{"compound": "tetragonal Sr2Zn3Ga4Sn", "space_group": "No. 115", "method": "r²SCAN", "ε2^inter(3 eV)": 20, "ε2^inter(5 eV)": 5.3}
{"compound": "tetragonal Sr2Ni4Sn3Ge", "space_group": "No. 115", "method": "r²SCAN", "ε2^inter(0.5 eV)": 91, "ε2^inter(0.75 eV)": 51, "ε2^inter(1 eV)": 30, "ε2^inter(1.25 eV)": 23, "ε2^inter(1.5 eV)": 13, "ε2^inter(2 eV)": 9.0}
{"compound": "rhombohedral BaRhIrCu", "space_group": "No. 160", "method": "r²SCAN", "ε2^inter(0.5 eV)": 36, "ε2^inter(0.75 eV)": 16, "ε2^inter(1 eV)": 15, "ε2^inter(1.25 eV)": 15, "ε2^inter(1.5 eV)": 16, "ε2^inter(2 eV)": 17}
{"compound": "tetragonal La2MgAlN", "space_group": "No. 123", "method": "r²SCAN", "ε2^inter(3 eV)": 9.5, "ε2^inter(5 eV)": 6.7}
{"compound": "Sc6MgSn", "space_group": "P4/mmm", "method": "r²SCAN", "ε2^inter(0.5 eV)": 67, "ε2^inter(0.75 eV)": 47, "ε2^inter(1 eV)": 33, "ε2^inter(1.25 eV)": 25, "ε2^inter(1.5 eV)": 20, "ε2^inter(2 eV)": 12}
{"compound": "Mn2FeRu", "space_group": "F-43m", "method": "r²SCAN", "ε2^inter(3 eV)": 18, "ε2^inter(5 eV)": 8.1}
{"compound": "tetragonal Y4GeS3", "space_group": "No. 139", "method": "r²SCAN", "ε2^inter(0.5 eV)": 15, "ε2^inter(0.75 eV)": 7.5, "ε2^inter(1 eV)": 4.6, "ε2^inter(1.25 eV)": 2.4, "ε2^inter(1.5 eV)": 3.4, "ε2^inter(2 eV)": 5.0}
{"compound": "rhombohedral Sc4PdZnGa2", "space_group": "No. 166", "method": "r²SCAN", "ε2^inter(3 eV)": 13, "ε2^inter(5 eV)": 10}
{"compound": "rhombohedral YPd2Ga", "space_group": "No. 166", "method": "r²SCAN", "ε2^inter(3 eV)": 6.9, "ε2^inter(5 eV)": 6.4}
{"compound": "tetragonal IrAuZn2", "space_group": "No. 123", "method": "r²SCAN", "ε2^inter(3 eV)": 14, "ε2^inter(5 eV)": 8.7}
{"compound": "tetragonal SmPt3B", "space_group": "No. 99", "method": "r²SCAN", "ε2^inter(3 eV)": 17, "ε2^inter(5 eV)": 7.2}
{"compound": "tetragonal Sc2CuZn", "space_group": "No. 123", "method": "r²SCAN", "ε2^inter(3 eV)": 9.7, "ε2^inter(5 eV)": 9.5}
{"compound": "tetragonal Pt5GaSn", "space_group": "No. 123", "method": "r²SCAN", "ε2^inter(3 eV)": 15, "ε2^inter(5 eV)": 6.8}
{"compound": "cubic Ra2AmOsO6", "space_group": "No. 225", "method": "r²SCAN", "ε2^inter(3 eV)": 0.60, "ε2^inter(5 eV)": 2.7}
{"compound": "La2PtCuGe2", "space_group": "P-6m2", "method": "r²SCAN", "ε2^inter(3 eV)": 10, "ε2^inter(5 eV)": 7.8}
{"compound": "orthorhombic BaMgGa3", "space_group": "No. 63", "method": "r²SCAN", "ε2^inter(0.5 eV)": 50, "ε2^inter(0.75 eV)": 29, "ε2^inter(1 eV)": 21, "ε2^inter(1.25 eV)": 21, "ε2^inter(1.5 eV)": 19, "ε2^inter(2 eV)": 17}